{"formula": "HfWN2", "sg": "P3m1", "xc": "PET-OMat-S (machine-learned potential)", "incompressibility [GPa]": 207}
{"formula": "Fe₂Mn", "sg": "#69", "xc": "PW91", "computed energy gap [eV]": 0.00}
{"formula": "ordered Ga₀.₅Al₀.₅P", "sg": "#156", "case": "-3% uniaxial strain parallel to [112̄0]", "xc": "PBE+D3(BJ)", "remark": "without LO-TO splitting", "highest optical phonon frequency at Γ [1/cm]": 452}
{"formula": "Mn₂LiS₄", "sg": "#227", "xc": "SevenNet-0 (machine-learned potential)", "formation energy from the elements [eV atom⁻¹]": -0.74}
{"formula": "Al₃Ga₃P₂As₄", "sg": "#156", "case": "applied [11̄00]–[0001] shear of +2.25%", "xc": "PBEsol", "average nearest-neighbor distance [angstrom]": 2.404, "shortest bond length from Ga to its first coordination sphere [angstrom]": 2.369, "distance from gallium to the furthest atom in its first coordination sphere [angstrom]": 2.454}
{"formula": "sinoite (Si₂N₂O)", "xc": "GW (G0W0 from PBE)", "computed energy gap [eV]": 6.95}
{"formula": "ScLaN₂", "sg": "#123", "case": "cell parameters taken from LaLuN₂", "xc": "PBE", "remark": "doubtful", "electronic DOS in a window of about ±0.2 eV centered on the Fermi energy [states/eV per atom]": 0.087}
{"formula": "Mo4S5Se3", "sg": "Cm", "case": "-2.4% biaxial strain in the (100) plane", "xc": "HSE06@PBE", "computed energy gap [eV]": 1.23}
{"formula": "MgPbO2", "case": "sheet, +3% biaxial strain in its plane", "xc": "PBE+D3", "E_strained − E_unstrained [meV per atom]": 18.00, "average in-plane stress σ_2D (+ tensile, − compressive) [N/m]": 2.219}
{"formula": "Zn₅CdO₆", "sg": "#156", "xc": "WC", "remark": "doubtful: it includes the strain energy of another functional's geometry", "formation energy from the elements [eV atom⁻¹]": -1.35}
{"formula": "SnGe₂Se₃", "sg": "#12", "case": "6 GPa", "xc": "PBE0@PBE", "remark": "doubtful: the gap is so narrow that the bands may be crossed or inverted", "computed energy gap [eV]": 0.12}
{"formula": "In₂CS", "sg": "#156", "xc": "LDA", "mass density [g/cm³]": 5.672, "average nearest-neighbor distance [angstrom]": 2.250, "length of lattice vector a [angstrom]": 3.757, "c [angstrom]": 6.556, "average first-shell bond length around the In site [angstrom]": 2.190}
{"formula": "FeCo2S4", "sg": "Fd-3m", "xc": "MACE-MPA-0 (machine-learned potential)", "longitudinal sound speed in the polycrystalline material [km/s]": 6.891, "polycrystalline transverse sound velocity [km/s]": 3.582, "Debye temperature from elastic constants [K]": 491.5}
{"formula": "InLiCs₂Br₆", "sg": "#225", "xc": "SevenNet-0 (machine-learned potential)", "remark": "without LO-TO splitting", "highest optical phonon frequency at Γ [1/cm]": 170}
{"formula": "NbW2MoSe8", "sg": "Imm2", "case": "+0.75% biaxial strain in the (010) plane", "xc": "PBE+D3(BJ)", "length of lattice vector a [angstrom]": 3.341, "cell length b [angstrom]": 25.16, "c [angstrom]": 5.791, "mass density [g/cm³]": 8.105, "average nearest-neighbor distance [angstrom]": 2.546, "shortest bond length from Se to its first coordination sphere [angstrom]": 2.541}
{"formula": "Co₂Mo", "sg": "#227", "xc": "PBE", "atomic volume [Å³/atom]": 12.1}